Simulation summary

monoclinic Ga$_{2}$O$_{3}$, Au$_\text{Ga}$ center, charge +1, spin 1/2, on the Ga site with 6 O at a mean 2.00 Å, about C1 symmetry, nucleus: O with 2 Ga at 1.84 to 1.93 Å and 1 Au at 2.18 Å, 2.18 Å from the atom with the most spin by r2SCAN on HSE06 geometries -> quadrupole coupling eQVzz/h of ¹⁷O 6.26 MHz, net spin on the atom (in its Voronoi cell) 0.273 electrons
amorphous indium zinc oxide with an atomic In:Zn ratio of 1:2, 12 O atoms (those within 4 Å of the defect) at an O vacancy holding one H (charge +1; as H on metal; the missing O was bonded to 2 In and 2 Zn; nearest metals Zn at 1.9 Å, In at 2.0 Å, Zn at 2.3 Å, In at 2.4 Å and Zn at 3.3 Å) by r2SCAN meta-GGA (remark: not checked against measurements; a learned potential made the glass; without the cell's charged background, about 0.2 eV higher per unit of positive charge) -> mean initial-state O 1s binding-energy shift (relative to the same atoms without the defect) 0.02 eV